Relaxed structures from a DFT study of these cases:
- N on Si's site with added H near the interface of SiO2 on Si(001) (model 3)
- N on Si's site near the interface of SiO2 on Si(001) (model 3)

They can include metastable forms and reference structures, such as a clean host or a free molecule. Learned potentials proposed many of the starting structures, and made any amorphous part.

A periodic cell (H6NO69Si132, charge -1), relaxed in r2SCAN:
208
Lattice="10.8886 0 0 0 10.8886 0 0.5359 0.1607 30.0152" pbc="T T T"
O 2.82 8.209 0.163
O 8.32 2.722 0.258
Si 4.433 4.111 0.643
Si 1.672 7.11 0.625
Si 3.939 9.331 0.646
Si 1.306 1.309 0.725
Si 7.259 1.573 0.796
Si 7.471 7.402 0.789
Si 9.167 9.12 0.77
Si 9.436 3.789 0.853
Si 2.842 5.42 1.857
Si 2.839 0.054 1.992
Si 8.335 5.541 1.994
Si 0.112 8.222 1.998
Si 5.59 8.231 1.962
Si 5.694 2.787 2.089
Si 8.317 10.863 2.122
Si 0.046 2.626 2.19
Si 1.498 4.103 3.334
Si 4.233 6.783 3.283
Si 4.233 1.409 3.359
Si 6.995 4.194 3.435
Si 9.725 6.814 3.408
Si 1.468 9.592 3.379
Si 6.85 9.589 3.434
Si 9.637 1.291 3.551
Si 2.861 2.767 4.723
Si 2.869 8.178 4.665
Si 8.287 8.196 4.724
Si 5.545 0.068 4.794
Si 8.31 2.771 4.796
Si 0.18 5.455 4.761
Si 5.561 5.5 4.759
Si 0.155 10.877 4.851
Si 1.509 1.411 6.133
Si 6.918 1.436 6.139
Si 4.203 4.129 6.116
Si 9.707 4.104 6.143
Si 1.533 6.841 6.094
Si 6.937 6.856 6.12
Si 4.189 9.545 6.097
Si 9.63 9.534 6.146
Si 8.291 0.07 7.485
Si 0.168 2.757 7.534
Si 5.562 2.786 7.492
Si 2.859 5.491 7.503
Si 8.303 5.464 7.459
Si 0.136 8.173 7.456
Si 5.574 8.226 7.485
Si 2.853 10.921 7.473
Si 4.202 1.415 8.831
Si 9.674 6.811 8.811
Si 1.473 9.561 8.813
Si 6.914 9.625 8.847
Si 9.642 1.423 8.884
Si 1.524 4.123 8.91
Si 6.944 4.126 8.855
Si 4.237 6.845 8.867
Si 8.303 8.207 10.103
Si 5.545 0.11 10.224
Si 10.965 5.445 10.231
Si 5.624 5.494 10.233
Si 2.838 8.22 10.183
Si 11.023 10.924 10.189
Si 2.938 2.776 10.271
Si 8.268 2.783 10.275
Si 1.487 1.419 11.542
Si 1.502 6.799 11.511
Si 6.997 6.902 11.532
Si 9.644 9.519 11.485
Si 4.162 9.634 11.542
Si 6.867 1.454 11.667
Si 4.38 4.095 11.685
Si 9.537 4.205 11.682
Si 10.992 8.136 12.821
Si 5.556 8.248 12.795
Si 8.212 10.817 12.809
Si 10.978 2.759 12.865
Si 2.914 5.471 12.86
Si 2.824 0.09 12.953
Si 8.148 5.595 13.091
Si 5.665 2.785 13.314
Si 9.504 1.359 14.07
Si 1.452 9.474 14.123
Si 1.55 4.079 14.172
Si 4.394 6.775 14.156
Si 9.687 6.872 14.298
Si 6.86 9.52 14.266
Si 4.127 1.387 14.462
N 6.588 3.544 14.675
Si 6.042 5.279 15.226
Si 8.014 2.691 15.363
Si 2.87 8.116 15.433
Si 10.835 10.767 15.372
Si 11.087 5.411 15.525
Si 8.235 8.173 15.644
Si 5.532 10.857 15.721
Si 2.944 2.994 15.771
O 0.989 0.888 16.145
Si 9.847 3.692 16.531
Si 4.351 4.59 16.673
Si 1.854 6.521 16.807
Si 7.229 1.122 16.935
Si 4.005 9.504 16.895
Si 9.373 9.733 16.887
Si 6.921 6.889 17.108
Si 0.604 2.097 17.155
O 2.076 2.797 17.211
O 3.206 5.672 17.225
O 8.363 10.922 17.438
H 3.092 10.397 17.67
H 9.516 4.106 17.905
O 5.111 4.047 18.019
O 1.138 7.126 18.154
O 10.05 8.954 18.176
O 6.755 1.958 18.266
Si 5.413 8.346 18.308
O 11.007 1.386 18.526
Si 6.312 3.397 18.863
O 9.596 6.401 18.938
Si 10.673 7.623 18.882
O 7.588 4.395 19.012
Si 8.013 5.98 19.094
O 6.033 9.646 19.177
O 4.818 7.36 19.497
Si 10.82 1.241 20.11
O 5.715 3.15 20.331
O 11.11 8.08 20.379
O 9.245 1.129 20.513
O 4.713 0.724 20.639
Si 5.654 10.293 20.624
O 0.644 10.752 20.619
O 7.724 6.341 20.686
O 0.574 2.551 20.771
O 3.183 2.791 21.066
Si 4.563 7.58 21.082
Si 4.692 2.254 21.181
Si 10.945 9.397 21.295
O 1.585 4.882 21.419
O 3.038 7.17 21.425
O 4.855 9.137 21.445
O 7.012 10.748 21.358
Si 8.565 0.137 21.606
Si 1.736 3.262 21.619
O 9.358 9.616 21.566
O 5.524 6.654 21.991
Si 7.027 6.084 22.129
Si 2.324 6.018 22.299
O 6.987 4.515 22.576
O 5.245 2.429 22.705
O 0.801 9.162 22.708
O 8.743 0.805 23.061
O 1.483 2.8 23.146
O 3.464 5.207 23.115
O 7.741 6.911 23.337
O 1.343 6.688 23.392
Si 6.217 3.44 23.525
H 1.967 3.221 23.863
Si 0.677 8.073 23.892
O 10.031 7.77 24.227
O 7.248 2.527 24.374
Si 8.108 1.164 24.49
O 5.345 4.276 24.611
Si 3.95 5.078 24.637
Si 8.604 7.205 24.671
O 7.18 10.799 24.975
O 1.383 8.641 25.216
O 2.773 4.203 25.343
O 4.117 6.533 25.309
O 9.346 1.435 25.499
O 8.775 5.811 25.5
O 7.952 8.338 25.646
O 5.439 8.82 25.757
Si 6.893 9.531 25.948
H 2.869 10.576 25.88
O 0.783 2.687 26.183
Si 4.55 7.628 26.422
Si 2.149 9.414 26.41
Si 10.171 2.228 26.634
Si 2.064 3.558 26.642
O 9.369 3.603 26.976
Si 9 5.188 26.977
O 3.223 8.339 27.028
O 3.151 2.602 27.357
O 5.329 4.136 27.416
O 1.085 9.934 27.521
O 6.955 10.139 27.46
O 1.663 4.768 27.628
O 5.398 6.816 27.551
O 5.415 1.429 27.734
O 10.218 6.02 27.683
O 7.628 5.379 27.808
O 10.353 1.175 27.861
Si 4.611 2.802 28.02
Si 6.048 5.434 28.102
Si 6.176 0.213 28.509
Si 0.596 5.526 28.575
Si 11.051 10.767 28.561
O 9.953 9.759 29.208
O 1.383 6.731 29.31
O 5.098 10.195 29.312
H 7.724 7.32 29.369
O 7.224 0.918 29.51
O 4.473 3.095 29.607
O 10.904 4.455 29.626
O 5.804 5.342 29.708
O 1.032 0.369 29.827
H 2.381 2.453 29.796

A periodic cell (H6NO69Si132, charge -1), relaxed in r2SCAN:
208
Lattice="10.8886 0 0 0 10.8886 0 0.5359 0.1607 30.0152" pbc="T T T"
O 8.352 2.674 0.245
O 2.842 8.162 0.151
Si 4.432 4.1 0.639
Si 1.688 7.074 0.616
Si 3.958 9.287 0.633
Si 1.317 1.253 0.724
Si 9.167 9.076 0.745
Si 7.272 1.541 0.777
Si 9.468 3.742 0.834
Si 7.486 7.343 0.774
Si 2.849 5.385 1.86
Si 5.607 8.175 1.944
Si 8.358 5.481 1.977
Si 0.119 8.178 1.974
Si 2.855 10.885 1.983
Si 5.706 2.749 2.06
Si 8.322 10.814 2.098
Si 0.074 2.582 2.181
Si 4.263 1.352 3.332
Si 1.525 4.047 3.328
Si 4.257 6.728 3.275
Si 7.026 4.117 3.418
Si 9.75 6.75 3.383
Si 1.489 9.525 3.363
Si 6.873 9.525 3.414
Si 9.665 1.222 3.523
Si 2.893 2.699 4.7
Si 0.197 5.389 4.744
Si 5.593 5.423 4.732
Si 2.885 8.109 4.656
Si 8.311 8.122 4.696
Si 8.336 2.681 4.783
Si 0.175 10.803 4.829
Si 5.567 10.889 4.77
Si 1.545 1.331 6.097
Si 6.957 1.327 6.132
Si 4.244 4.05 6.091
Si 9.736 4.02 6.117
Si 1.55 6.763 6.084
Si 6.968 6.77 6.09
Si 9.664 9.44 6.12
Si 4.215 9.477 6.074
Si 8.34 5.383 7.433
Si 5.593 8.128 7.442
Si 0.206 2.666 7.493
Si 5.604 2.696 7.46
Si 2.891 5.407 7.47
Si 0.156 8.089 7.454
Si 2.876 10.842 7.451
Si 8.32 10.816 7.483
Si 4.252 1.32 8.793
Si 9.7 1.3 8.824
Si 6.983 4.041 8.815
Si 9.706 6.707 8.814
Si 4.24 6.783 8.835
Si 6.955 9.434 8.846
Si 1.506 9.476 8.801
Si 1.575 4.023 8.866
Si 5.579 10.842 10.142
Si 2.988 2.685 10.231
Si 8.339 2.667 10.174
Si 5.622 5.413 10.162
Si 11.058 5.361 10.196
Si 8.305 7.999 10.187
Si 2.856 8.146 10.195
Si 11.054 10.817 10.182
Si 1.577 1.307 11.5
Si 6.929 1.303 11.492
Si 1.538 6.717 11.548
Si 9.664 9.388 11.467
Si 4.221 9.538 11.54
Si 9.672 4.034 11.571
Si 4.394 4.063 11.626
Si 6.952 6.649 11.646
Si 8.254 10.738 12.747
Si 11.111 2.663 12.819
Si 5.57 8.144 12.843
Si 2.994 5.445 12.925
Si 10.927 7.981 12.853
Si 5.902 2.799 13.014
Si 2.918 10.934 12.952
Si 8.141 5.094 13.075
N 7.316 3.631 13.8
Si 9.637 1.235 13.96
Si 1.427 9.413 14.102
Si 1.575 4.066 14.187
Si 6.88 9.5 14.229
Si 9.517 6.671 14.341
Si 4.317 6.87 14.322
Si 4.292 1.523 14.383
Si 8.235 2.706 15.066
Si 10.896 10.735 15.345
Si 11.085 5.398 15.544
Si 2.8 8.194 15.516
Si 5.553 10.894 15.635
Si 5.891 5.769 15.671
Si 8.211 8.191 15.666
Si 3.047 3.086 15.774
O 1.046 0.883 16.081
Si 9.91 3.635 16.503
Si 7.223 1.275 16.711
Si 9.357 9.827 16.836
Si 4.24 4.776 16.876
Si 1.747 6.601 16.872
Si 3.963 9.672 16.886
Si 0.695 2.072 17.125
O 8.377 0.213 17.245
O 2.185 2.734 17.188
Si 6.815 7.234 17.299
O 2.954 5.665 17.455
H 3.061 10.659 17.545
H 9.357 4.009 17.819
O 6.767 2.184 17.991
O 0.992 7.31 18.133
O 4.939 4.125 18.217
O 9.896 9.108 18.225
Si 5.355 8.649 18.42
O 11.075 1.356 18.492
Si 6.287 3.487 18.82
O 9.511 6.509 18.911
Si 10.542 7.767 18.895
O 7.508 4.553 18.957
Si 7.926 6.127 19.121
O 5.928 9.941 19.293
O 4.746 7.621 19.572
Si 10.863 1.325 20.083
O 5.884 3.019 20.31
O 10.993 8.19 20.397
O 9.286 1.278 20.512
O 0.664 2.661 20.647
O 7.722 6.426 20.734
O 0.64 10.842 20.665
Si 5.611 10.468 20.789
O 4.567 0.808 20.86
O 3.27 3.065 20.951
Si 4.704 2.385 21.199
Si 4.566 7.723 21.174
Si 10.886 9.505 21.325
O 6.993 0.118 21.417
O 1.574 5.024 21.392
Si 1.79 3.403 21.52
O 3.036 7.327 21.523
Si 8.565 0.329 21.62
O 4.952 9.237 21.627
O 9.306 9.778 21.593
O 5.507 6.704 22.005
Si 7.019 6.162 22.167
Si 2.309 6.126 22.318
O 7.01 4.593 22.613
O 5.187 2.616 22.735
O 0.746 9.233 22.728
O 1.559 2.854 23.024
O 8.767 0.988 23.079
O 3.435 5.284 23.124
O 1.306 6.755 23.413
O 7.724 6.992 23.375
Si 6.208 3.551 23.57
H 2.037 3.25 23.759
Si 0.657 8.146 23.913
O 10.02 7.841 24.28
O 7.186 2.585 24.426
Si 8.073 1.231 24.506
O 5.357 4.424 24.643
Si 3.915 5.14 24.646
Si 8.599 7.255 24.706
O 7.165 10.822 24.922
O 1.402 8.715 25.215
O 2.773 4.188 25.311
O 4.014 6.588 25.344
O 8.781 5.851 25.516
O 9.281 1.455 25.56
O 7.94 8.377 25.683
O 5.423 8.838 25.734
Si 6.87 9.569 25.92
H 2.87 10.652 25.906
O 0.758 2.676 26.156
Si 4.523 7.672 26.433
Si 2.154 9.481 26.42
Si 2.037 3.559 26.604
Si 10.152 2.245 26.658
O 9.375 3.636 26.994
Si 8.982 5.214 26.992
O 3.226 8.418 27.058
O 3.112 2.614 27.353
O 5.284 4.148 27.414
O 6.93 10.185 27.424
O 5.373 6.834 27.544
O 1.074 9.977 27.522
O 1.618 4.786 27.559
O 5.372 1.437 27.744
O 10.179 6.042 27.738
O 7.591 5.379 27.789
O 10.349 1.204 27.895
Si 4.57 2.813 28.018
Si 6.013 5.445 28.091
Si 6.154 0.223 28.498
Si 0.587 5.513 28.566
Si 11.024 10.771 28.573
O 9.929 9.735 29.184
O 1.403 6.696 29.302
O 5.107 10.174 29.306
H 7.738 7.263 29.355
O 7.221 0.916 29.485
O 4.438 3.102 29.606
O 10.94 4.41 29.61
O 5.784 5.343 29.7
H 2.394 2.356 29.758
O 0.982 0.322 29.873

A periodic cell (H6NO69Si132, net moment 1 μB), relaxed in r2SCAN:
208
Lattice="10.8886 0 0 0 10.8886 0 0.5359 0.1607 30.0152" pbc="T T T"
O 8.303 2.731 0.249
O 2.797 8.221 0.154
Si 4.4 4.123 0.634
Si 1.644 7.124 0.605
Si 3.921 9.341 0.628
Si 1.281 1.321 0.717
Si 7.24 1.583 0.781
Si 9.414 3.804 0.837
Si 7.442 7.411 0.78
Si 9.139 9.128 0.757
Si 2.811 5.435 1.846
Si 2.821 0.067 1.976
Si 8.306 5.55 1.984
Si 0.085 8.233 1.983
Si 5.564 8.243 1.954
Si 5.67 2.8 2.072
Si 8.295 10.875 2.11
Si 10.915 2.645 2.179
Si 4.213 1.424 3.342
Si 1.472 4.12 3.325
Si 4.202 6.799 3.272
Si 6.962 4.205 3.426
Si 9.697 6.824 3.392
Si 1.443 9.606 3.361
Si 6.826 9.604 3.421
Si 9.615 1.305 3.537
Si 2.84 2.781 4.706
Si 0.148 5.468 4.749
Si 2.838 8.193 4.654
Si 8.262 8.207 4.707
Si 5.52 0.084 4.78
Si 8.279 2.78 4.782
Si 5.53 5.519 4.751
Si 0.132 10.888 4.838
Si 1.491 1.423 6.114
Si 6.898 1.438 6.133
Si 4.173 4.146 6.105
Si 9.667 4.12 6.123
Si 1.496 6.857 6.082
Si 6.905 6.883 6.111
Si 9.609 9.537 6.132
Si 4.159 9.568 6.08
Si 8.274 5.492 7.444
Si 2.829 0.046 7.466
Si 8.269 0.056 7.479
Si 5.542 2.803 7.47
Si 11.018 2.763 7.495
Si 2.816 5.506 7.488
Si 10.998 8.185 7.458
Si 5.541 8.261 7.475
Si 4.184 1.44 8.809
Si 6.921 4.147 8.83
Si 9.632 6.834 8.817
Si 4.188 6.883 8.832
Si 1.453 9.571 8.815
Si 9.646 1.399 8.852
Si 1.452 4.138 8.877
Si 6.885 9.637 8.87
Si 8.266 8.208 10.146
Si 5.538 0.175 10.232
Si 2.863 2.786 10.206
Si 8.278 2.775 10.197
Si 5.566 5.525 10.174
Si 10.924 5.466 10.235
Si 2.812 8.239 10.196
Si 11.009 10.915 10.209
Si 1.505 1.411 11.541
Si 1.443 6.823 11.524
Si 6.93 6.866 11.548
Si 9.599 9.543 11.523
Si 4.169 9.671 11.523
Si 4.247 4.165 11.564
Si 6.887 1.56 11.655
Si 9.543 4.118 11.658
Si 5.557 8.303 12.797
Si 8.198 10.902 12.842
Si 11.027 2.747 12.884
Si 2.857 5.505 12.879
Si 10.891 8.088 12.862
Si 2.884 0.129 12.969
Si 5.723 3.147 13.118
Si 8.013 5.373 13.057
N 6.657 4.529 13.964
Si 9.623 1.318 14.106
Si 4.261 6.941 14.143
Si 1.435 9.459 14.124
Si 1.563 4.064 14.238
Si 6.893 9.546 14.273
Si 4.338 1.536 14.398
Si 9.572 6.711 14.358
Si 5.83 5.577 15.242
Si 10.897 10.743 15.416
Si 2.828 8.212 15.512
Si 11.118 5.385 15.621
Si 8.506 2.574 15.682
Si 8.255 8.177 15.657
Si 5.624 10.937 15.709
Si 3.046 2.95 15.762
O 1.09 0.869 16.119
Si 4.337 4.582 16.678
Si 10.192 3.642 16.871
Si 1.881 6.549 16.863
Si 4.035 9.639 16.883
Si 9.44 9.698 16.934
Si 7.326 1.074 17.027
Si 6.894 6.952 17.121
Si 0.879 1.979 17.282
O 2.398 2.57 17.276
O 3.224 5.669 17.25
O 8.371 10.797 17.543
H 3.148 10.529 17.685
O 5.2 4.018 17.934
H 9.822 4.003 18.25
O 1.179 7.074 18.243
O 10.135 8.92 18.199
O 6.799 1.916 18.327
Si 5.385 8.412 18.306
O 0.366 1.166 18.581
Si 6.358 3.384 18.853
O 7.639 4.381 18.944
O 9.592 6.4 18.919
Si 10.705 7.591 18.944
Si 8.017 5.971 19.086
O 6.049 9.671 19.176
O 4.744 7.427 19.465
Si 10.925 1.149 20.159
O 5.719 3.208 20.309
O 11.101 8.034 20.449
O 9.329 1.048 20.474
O 4.766 0.757 20.621
Si 5.68 10.313 20.631
O 7.716 6.32 20.666
O 0.616 2.519 20.759
O 0.723 10.69 20.758
O 3.208 2.8 21.047
Si 4.536 7.612 21.069
Si 4.721 2.284 21.172
O 7.057 10.735 21.342
O 1.602 4.873 21.415
O 3.022 7.184 21.442
O 4.855 9.164 21.435
Si 10.971 9.341 21.395
Si 8.608 0.122 21.606
Si 1.762 3.254 21.617
O 9.386 9.591 21.639
O 5.516 6.668 21.931
Si 7.01 6.092 22.118
Si 2.342 6.001 22.31
O 6.978 4.529 22.572
O 5.272 2.441 22.692
O 0.821 9.087 22.801
O 8.761 0.854 23.031
O 1.514 2.782 23.139
O 3.506 5.196 23.099
O 7.704 6.928 23.326
O 1.37 6.619 23.438
Si 6.229 3.45 23.534
H 1.97 3.217 23.866
Si 0.673 7.978 23.964
O 10.021 7.657 24.228
O 7.265 2.539 24.373
Si 8.124 1.172 24.472
O 5.352 4.271 24.625
Si 3.959 5.079 24.636
Si 8.567 7.178 24.674
O 7.198 10.799 24.937
O 2.768 4.215 25.33
O 4.123 6.538 25.3
O 1.328 8.524 25.319
O 9.36 1.424 25.486
O 8.678 5.782 25.507
O 7.961 8.348 25.633
O 5.447 8.825 25.728
H 2.805 10.524 25.814
Si 6.898 9.542 25.923
O 0.776 2.701 26.167
Si 4.568 7.634 26.41
Si 2.135 9.375 26.433
Si 10.172 2.224 26.624
Si 2.056 3.57 26.63
O 9.353 3.587 26.972
Si 8.972 5.168 26.978
O 3.255 8.345 27.042
O 3.141 2.609 27.341
O 5.315 4.146 27.418
O 6.946 10.159 27.433
O 5.43 6.824 27.528
O 1.659 4.773 27.625
O 10.206 6.013 27.641
O 1.11 9.927 27.564
O 5.402 1.44 27.731
O 10.365 1.171 27.849
O 7.63 5.35 27.858
Si 4.595 2.811 28.014
Si 6.043 5.438 28.106
Si 6.166 0.22 28.492
Si 0.578 5.536 28.552
Si 11.042 10.764 28.568
O 9.928 9.758 29.196
O 1.357 6.748 29.29
O 5.093 10.195 29.297
H 7.691 7.332 29.362
O 7.213 0.921 29.5
O 4.442 3.105 29.602
O 10.879 4.48 29.616
O 5.765 5.362 29.709
H 2.344 2.446 29.763
O 0.983 0.366 29.862

A periodic cell (H6NO69Si132, net moment 1 μB), relaxed in r2SCAN:
208
Lattice="10.8886 0 0 0 10.8886 0 0.5359 0.1607 30.0152" pbc="T T T"
O 2.832 8.202 0.16
O 8.334 2.717 0.253
Si 4.44 4.108 0.634
Si 1.682 7.106 0.614
Si 3.951 9.325 0.638
Si 1.315 1.3 0.714
Si 7.271 1.568 0.784
Si 9.451 3.784 0.841
Si 7.482 7.393 0.78
Si 9.175 9.112 0.763
Si 2.853 5.417 1.85
Si 2.854 0.051 1.98
Si 8.351 5.535 1.981
Si 0.124 8.218 1.987
Si 5.603 8.225 1.952
Si 5.707 2.784 2.077
Si 8.329 10.859 2.112
Si 0.064 2.624 2.179
Si 4.25 1.404 3.345
Si 1.513 4.098 3.323
Si 4.248 6.778 3.272
Si 7.015 4.189 3.42
Si 9.739 6.808 3.394
Si 1.484 9.588 3.365
Si 6.864 9.584 3.422
Si 9.654 1.287 3.537
Si 2.879 2.762 4.708
Si 0.195 5.451 4.747
Si 5.587 5.499 4.742
Si 2.886 8.176 4.651
Si 8.304 8.191 4.707
Si 5.56 0.063 4.781
Si 8.328 2.766 4.783
Si 0.174 10.874 4.835
Si 1.529 1.405 6.117
Si 6.938 1.426 6.124
Si 4.237 4.12 6.089
Si 9.723 4.101 6.128
Si 1.55 6.837 6.076
Si 6.953 6.86 6.11
Si 4.204 9.543 6.087
Si 9.652 9.527 6.124
Si 8.322 5.466 7.443
Si 0.158 8.173 7.437
Si 8.313 0.055 7.464
Si 0.188 2.752 7.513
Si 5.582 2.774 7.476
Si 2.899 5.489 7.461
Si 5.592 8.233 7.479
Si 2.87 10.917 7.465
Si 4.225 1.404 8.824
Si 6.963 4.12 8.829
Si 4.248 6.848 8.846
Si 9.693 6.817 8.79
Si 1.491 9.555 8.806
Si 6.935 9.632 8.846
Si 9.667 1.402 8.856
Si 1.582 4.114 8.854
Si 11.057 5.463 10.147
Si 8.324 8.208 10.1
Si 5.574 0.126 10.236
Si 8.29 2.764 10.228
Si 5.623 5.479 10.199
Si 2.861 8.224 10.18
Si 11.039 10.913 10.184
Si 2.952 2.762 10.254
Si 1.523 1.391 11.537
Si 9.697 4.136 11.528
Si 1.516 6.811 11.509
Si 6.993 6.876 11.498
Si 9.645 9.533 11.493
Si 4.203 9.62 11.544
Si 6.885 1.505 11.684
Si 4.367 4.114 11.664
Si 8.411 5.588 12.825
Si 10.987 8.136 12.821
Si 5.588 8.221 12.809
Si 8.214 10.847 12.816
Si 11.026 2.733 12.861
Si 2.905 5.467 12.864
Si 2.871 0.086 12.955
Si 5.685 2.912 13.319
Si 9.482 1.417 14.074
Si 1.461 9.479 14.122
Si 1.552 4.077 14.193
Si 4.377 6.772 14.165
Si 9.684 6.853 14.321
Si 6.867 9.53 14.26
Si 4.164 1.437 14.465
N 6.628 3.808 14.649
Si 7.996 2.809 15.376
Si 5.858 5.325 15.448
Si 10.819 10.783 15.355
Si 11.079 5.397 15.548
Si 2.859 8.111 15.463
Si 8.216 8.167 15.642
Si 5.522 10.861 15.704
Si 2.912 2.972 15.81
O 0.977 0.891 16.135
Si 9.849 3.7 16.587
Si 4.208 4.562 16.841
Si 1.794 6.545 16.844
Si 7.184 1.167 16.895
Si 3.988 9.531 16.902
Si 9.348 9.757 16.876
Si 6.902 6.902 17.127
Si 0.578 2.065 17.182
O 2.048 2.763 17.249
O 3.09 5.665 17.354
O 8.344 10.98 17.356
H 3.066 10.429 17.655
H 9.544 4.116 17.966
O 1.06 7.209 18.14
O 6.703 1.969 18.237
O 5 4.013 18.156
O 9.965 9.002 18.205
Si 5.378 8.369 18.332
O 10.971 1.321 18.524
Si 6.275 3.377 18.909
O 9.546 6.429 18.926
Si 10.603 7.67 18.903
O 7.54 4.397 18.976
Si 7.979 5.973 19.114
O 6.023 9.65 19.192
O 4.791 7.365 19.498
Si 10.815 1.227 20.122
O 5.775 3.09 20.398
O 11.051 8.096 20.397
O 9.242 1.134 20.528
O 0.641 10.748 20.646
O 4.694 0.705 20.678
O 0.601 2.551 20.719
O 7.704 6.309 20.7
Si 5.649 10.287 20.653
O 3.205 2.808 21.063
Si 4.546 7.567 21.095
Si 4.694 2.235 21.23
Si 10.932 9.405 21.337
O 1.579 4.878 21.408
O 3.018 7.168 21.427
O 7.011 10.75 21.366
O 4.863 9.117 21.461
Si 8.557 0.161 21.637
Si 1.743 3.259 21.602
O 9.353 9.642 21.627
O 5.504 6.623 21.981
Si 7.005 6.059 22.152
Si 2.31 6.009 22.303
O 6.972 4.493 22.598
O 0.814 9.149 22.728
O 5.224 2.412 22.758
O 8.719 0.864 23.072
O 1.47 2.777 23.117
O 3.455 5.203 23.113
O 7.713 6.901 23.346
O 1.325 6.669 23.395
Si 6.201 3.433 23.568
H 1.94 3.188 23.849
Si 0.664 8.053 23.907
O 10.009 7.761 24.203
O 7.224 2.531 24.433
Si 8.094 1.17 24.519
O 5.331 4.293 24.631
Si 3.928 5.08 24.642
Si 8.592 7.194 24.674
O 7.179 10.784 24.966
O 1.356 8.601 25.244
O 2.754 4.189 25.329
O 4.084 6.537 25.312
O 9.336 1.423 25.525
O 8.777 5.8 25.497
O 7.947 8.326 25.651
O 5.434 8.813 25.75
H 2.844 10.559 25.84
Si 6.889 9.521 25.946
O 0.778 2.675 26.185
Si 4.54 7.628 26.422
Si 2.139 9.406 26.409
Si 10.168 2.224 26.649
Si 2.059 3.549 26.638
O 9.37 3.601 26.987
Si 9.001 5.186 26.979
O 3.223 8.349 27.036
O 3.153 2.599 27.351
O 5.331 4.132 27.416
O 5.392 6.812 27.544
O 1.09 9.943 27.524
O 6.957 10.135 27.454
O 1.667 4.766 27.618
O 5.418 1.427 27.733
O 10.218 6.02 27.683
O 7.628 5.383 27.806
O 10.355 1.18 27.883
Si 4.612 2.799 28.016
Si 6.047 5.433 28.096
Si 6.182 0.211 28.502
Si 0.603 5.525 28.565
Si 11.052 10.764 28.567
O 9.953 9.747 29.203
O 1.392 6.728 29.303
O 5.108 10.191 29.309
H 7.736 7.312 29.361
O 7.233 0.913 29.504
O 4.472 3.092 29.606
O 10.921 4.452 29.621
O 5.807 5.342 29.705
O 1.024 0.348 29.848
H 2.381 2.43 29.767
